Calculated properties

Crystal, Space group, Case, Theory, Computed electronic band gap [eV]
ordered LiTa0.5Nb0.5O3, #146, +1% biaxial strain in the (0001) plane, HSE06@PBE, 5.43